With rev-vdW-DF2, we obtain for the reaction Ti(CH3)Cl3* → Ti(CH2)Cl3* + H* on Al-terminated Al3Ti(110) precovered with 3.6 CH3CH(CH2)CH3 per nm² (1.4 nm² cell) (remark: this method missed its lab check on clean surfaces' barriers; a lower path may have been missed) an energy barrier for the surface reaction from the adsorbed initial state of 1.50 eV and a TS energy vs. gas-phase reactant of 0.95 eV. With HSE06-D3(BJ)//r2SCAN+rVV10, we obtain for the reaction Ag* + Cl* + HI(g) → AgI* + HCl(g) at a top Ag atom (originally bonded to 4 Cl) on AgCl surface with (100) orientation (1.81 nm² surface cell) (remark: not checked against measurements; the whole slab distorted, so it may not be the real surface) an energy of reaction for ligand uptake of -0.78 eV. Calculations on a loss peak (mostly the symmetric stretch of H bonded to Ru and Si) in the infrared difference spectrum (after less before, reacting groups only, field normal to the surface, 20 cm-1 line width) of the step Cl* + SiH3* → SiH3Cl (earlier: SiH3Cl dissociates at its bond to Cl) on bare Ru(0001) (1.0 nm² cell) with r2SCAN+rVV10 (remark: such values missed their lab check in r2SCAN+rVV10; the product may have lower forms) yield a band position (harmonic approximation) of 1772 cm^-1. Calculations on an O atom (neighbours Zn at 1.93 Å (which has 4 O), Ga at 2.00 Å (5 O), Zn at 2.01 Å (4 O), Zn at 2.04 Å (5 O)) in amorphous gallium-zinc oxide (1:2 Ga:Zn) (undefected host, quenched structure no. 5, broadening width 1 eV, energies corrected to reproduce the experimental peak in ZnO) with r2SCAN with half a core hole (remark: not checked against measurements; a learned potential made the glass) yield an O K-edge XAS peak cross-section (1st of 4 peaks) of 0.92 Mb, an O K-edge XAS peak cross-section (peak 2 of 4) of 0.83 Mb, an oxygen K-edge X-ray absorption cross section at peak 3 of 4 of 0.99 Mb and a peak absorption cross section σ_peak at the oxygen K edge (4th peak out of 4) of 0.42 Mb. Calculations on Ru(Me-amd)2(CO)2 adsorbed on Al-terminated RuAl(100) precovered with 1.9 Me-amd per nm² (1.61 nm² cell, Me-amd: N,N'-dimethylacetamidinate) with rev-vdW-DF2 yield a longest ruthenium-carbon bond length in the adsorbate of 1.98 Å and a longest carbon-oxygen bond length in the adsorbate of 1.28 Å. Calculations on an interstitial O atom near the interface of Al₂O₃ with GaN(0001) (2.2 Å into the GaN from interface 1, the Ga face, (0001), of GaN against Al2O3, bonded to 4 Ga at charge +2, bonded to 3 Ga at charge -2) with DFT (r2SCAN) (remark: one site in one model; shallow levels aren't counted; includes a wider rearrangement of the stack; the defect moves or rebonds away from this site; its depth differs with its charge) yield an equilibrium trap charge state with the Fermi level at Ev of GaN of 2 e and a stable charge state for the Fermi level at the GaN conduction band minimum of -2 e. With DFT (r2SCAN), we obtain for an O atom (bonded to 2 Ga and 1 Zn; 3.71 Å from the defect) at an O vacancy (charge 0; the missing O was bonded to 2 Ga and 1 Zn; nearest metals Ga at 1.5 Å, Ga at 1.6 Å, Zn at 3.3 Å, Ga at 3.3 Å and Ga at 3.5 Å) in amorphous gallium-zinc oxide (2:1 Ga:Zn) (remark: not checked against measurements; a learned potential made the glass; with the core hole its sign may differ) an O 1s binding energy shift in the initial-state approximation, relative to the O mean in the pristine film of 0.27 eV and a change in the atom's initial-state O 1s binding energy on introducing the defect of 0.09 eV. Calculations on one CO2 molecule in borosilicate glass with an atomic ratio B:Si = 4:15 (modeled as Si₃₀B₈O₇₂) (at one cell's bottleneck, in a ring of 9 Si, 1 B and 10 O atoms, centred 1.81 Å from the nearest atom of the undisturbed glass, closest contact C to O 2.49 Å) with PBE0-D3(BJ) on r2SCAN+rVV10 geometries (remark: not checked against measurements; the glass is a bond-switching model) yield an activation energy for permeation, from the gas phase to the top of the easiest path through the glass of 0.73 eV and a diffusion activation energy ED (maximum along the most favourable pathway through the glass, measured from the most stable site) of 1.18 eV.